Al5Mo [R-3c], interstitial O next to a vacancy of Mo by LAK + defect scattering theory (remark: not checked against measurements) => Δρ_0,avg/c in the dilute limit 107 μΩ cm per at.%
Al6Re intermetallic [Cmcm, orthorhombic], off-center Cl on the Re site by PBEsol + defect scattering theory (remark: not checked against measurements; only the initial slope, as a whole at.% may add far less; may depend on the cell's size) => Δρ_0,avg/c in the dilute limit 162 μΩ cm per at.%
AuAl intermetallic [P2_1/m, monoclinic], v_Al-C_i associate, Al vacancy at Wyckoff 2e, nearest Au neighbor at 2.59 Å, β = 92° by PBEsol + defect scattering theory (remark: not checked against measurements; may depend on the cell's size; only metastable, as the same atoms are lower as a pair) => Δρ_0,avg/c in the dilute limit 38.9 μΩ cm per at.%
palladium silicide PdSi [Pnma, orthorhombic], Cl at a vacancy of Si near Si on Pd's site by RPBE + defect scattering theory (remark: not checked against measurements; less reliable, as a host atom has left its site) => Δρ_0,avg/c in the dilute limit 48.8 μΩ cm per at.%
Al3Y intermetallic [P6_3/mmc, hexagonal], v_Y-C_i associate by PBEsol + defect scattering theory (remark: not checked against measurements; probably only metastable against splitting into two defects; another form has nearly the same energy) => Δρ_0,avg/c in the dilute limit 51.8 μΩ cm per at.%
hafnium silicide HfSi2 [Cmcm, orthorhombic], v_Hf-O_i associate by PBEsol + defect scattering theory (remark: not checked against measurements; another form may be the real one; another form has nearly the same energy) => Δρ_0,avg/c in the dilute limit 74.1 μΩ cm per at.%
Nb3Al intermetallic [Pm-3n, cubic], rearranged defect that started as N on the Al site by r2SCAN + defect scattering theory (remark: not checked against measurements; the lattice has imaginary phonons in one or more functionals; may not be converged with the cell's size; a host atom left its site as it relaxed; probably only metastable against splitting into two defects) => residual resistivity per atomic percent in the dilute limit 54.6 μΩ cm per at.%
titanium silicide TiSi2 [Fddd, orthorhombic], v_Ti-H_i associate, axes labelled so that c > b > a by r2SCAN + defect scattering theory (remark: not checked against measurements) => Δρ_0,avg/c in the dilute limit 30.1 μΩ cm per at.%, a-axis residual resistivity per atomic percent in the dilute limit 30.5 μΩ cm per at.%, residual resistivity increase per at.% of defects along [010], dilute limit 26.7 μΩ cm per at.%, residual resistivity increase per at.% of defects along [001], dilute limit 33.2 μΩ cm per at.%